| Compound | Space group | Case | Functional | Surface formation energy [J/m2] |
|---|---|---|---|---|
| (021) Hf3Pt3CuInSn2 surface | Imm2 | - | r²SCAN | 1.8 |
| (151) Ba4Zn5As4O3 surface | C2221 | - | r2SCAN+rVV10 | 0.8 |
| (01-12) Pd3IrTe4 surface | P-3m1 | - | r²SCAN | 0.3 |
| LaAcO3 | P3m1 | (11-20) surface | r2SCAN+rVV10 | 1.3 |